Q: What does PBEsol at r²SCAN's lattice give for C on O's site next to Zn on Al's site in alpha-Al2O3 in R-3c (charge +1, C1 symmetry, local vibrational mode: the only one) (remark: its lab check passed, but had no case like this; may lie within the host's longitudinal optical band)?
A: The harmonic wavenumber is 905 cm-1.

Task: estimate the rev-vdW-DF2 result for the band of the symmetric C-H stretch of CH3 bonded to Si (2 modes per cell) at the reacting site after the step SiMe3(NMe2) → SiMe3* + NMe2* on bare MgO(100) (1.4 nm² cell) (remark: such values missed their lab check in r2SCAN+rVV10; the product may have lower forms).
Answer: harmonic wavenumber (intensity-weighted mean) 2927 cm-1

Q: What does rev-vdW-DF2 give for the band of the antisymmetric stretch of H bonded to Mo and Si (mixed with the symmetric stretch of H bonded to Mo and Si; one mode per cell) at the reacting site after the step SiH3* → SiH2* + H* (earlier: SiH4 dissociates at its bond to H) on clean Mo(110) (1.1 nm² cell) (remark: such values missed their lab check in r2SCAN+rVV10; the product may have lower forms)?
A: The harmonic wavenumber is 1027 cm-1.

Task: estimate the RPBE at r²SCAN's lattice result for a N self-interstitial adjacent to a N self-interstitial in 2H-aluminium nitride (charge 0, C1 symmetry, local vibrational mode: the 3rd highest of 3).
Answer: harmonic wavenumber 1032 cm-1

Q: What does rev-vdW-DF2 give for the band of the N-H stretch of hydrogen-bonded NH bonded to two Si (one mode per cell) at the reacting site after the step N-H* + HfBr4 → N-HfBr3* + HBr on NH₂/NH-terminated β-Si₃N₄(0001) (6.0 NH₂ nm⁻², 6.0 NH nm⁻²) (1.5 nm² cell) (remark: such values missed their lab check in r2SCAN+rVV10; the product may have lower forms)?
A: The harmonic wavenumber is 2968 cm-1.

Task: estimate the r²SCAN+rVV10 result for a loss peak (mostly the Si-H stretch of SiH bonded to three Ru) in the infrared difference spectrum (after less before, reacting groups only, field normal to the surface, 20 cm-1 line width) of the step SiH2* → SiH* + H* (earlier: SiH4 dissociates at its bond to H, then the fragment gives H to the face) on clean Ru(0001) (1.0 nm² cell) (remark: such values missed their lab check in r2SCAN+rVV10; one H had left the Si atom beforehand, which the equation doesn't show; the product may have lower forms).
Answer: harmonic wavenumber 2161 cm-1

Q: What does r²SCAN+rVV10 give for the band of the umbrella of CH3 bonded to Si (2 modes per cell) at the reacting site after the step O-H* + SiMe3(NC4H8) → O-SiMe2(NC4H8)* + CH4 on α-cristobalite SiO2(101) with 4.9 single silanols per nm² (1.6 nm² cell) (remark: such values missed their lab check in r2SCAN+rVV10; the product may have lower forms)?
A: The harmonic wavenumber (intensity-weighted mean) is 1275 cm-1 and the harmonic wavenumber with D in place of H is 1013 cm-1.

Q: What does GGA-PBEsol give for the band of the rock of CH3 bonded to N (mixed with the antisymmetric N-C stretch of CH3 bonded to N; the 3rd highest in wavenumber of 4 such; 6 modes per cell) at the reacting site after the step C-H* + Hf(NMe2)4 → C-Hf(NMe2)3* + HNMe2 on diamond C(111):H surface (one H per top-layer C) (0.9 nm² cell) (remark: the product may have lower forms)?
A: The harmonic wavenumber (intensity-weighted mean) is 1037 cm-1.

Task: estimate the PBEsol at r²SCAN's lattice result for a H interstitial adjacent to a H interstitial in zinc-blende ZnSe in F4̄3m (charge 0, D2d symmetry, local vibrational mode: the 2nd highest of 3, mainly a rattling of the whole H2 molecule, 2-fold degenerate).
Answer: harmonic wavenumber (64-site cell, one k-point) 643 cm-1

Q: What does r²SCAN+rVV10 give for the band of the Ga-O stretch of O bonded to Ga and Si (mixed with the Si-O stretch of O bonded to Ga and Si; 2 modes per cell) at the reacting site after the step O-H* + O-SiH2(NEt2)* → (O)2SiH2* + HNEt2 (earlier: SiH2(NEt2)2 binds at O-H and loses NEt2 as HNEt2) on amorphous InGaZnO₄ with 6.9 OH/nm² (1.2 nm² cell) (remark: such values missed their lab check in r2SCAN+rVV10; one small patch, and a learned potential made the glass; the product may have lower forms)?
A: The harmonic wavenumber (intensity-weighted mean) is 544 cm-1 and the harmonic wavenumber with D in place of H is 509 cm-1.

Q: What does r²SCAN+rVV10 give for a gain peak (mostly the O-H stretch of OH bonded to Ge) in the infrared difference spectrum (after less before, reacting groups only, field normal to the surface, 20 cm-1 line width) of the step O-H* + HfCl4 → O-HfCl3* + HCl on dimerized Ge(100)-(2×1) slab with one Ge–OH and one Ge–H bond per dimer (all Ge–OH on the same side of the row) (1.3 nm² cell) (remark: the product may have lower forms)?
A: The harmonic wavenumber is 3778 cm-1.

Q: What does r²SCAN give for a N-for-O substitution adjacent to a Zr-for-La substitution in hexagonal lanthanum sesquioxide (charge +3, at a 4-fold site of O, C1 symmetry, further mode above the host's phonon bands: the only one, largest on an O with 1 Zr, 3 La and 5 O as neighbours)?
A: The harmonic wavenumber is 598 cm-1.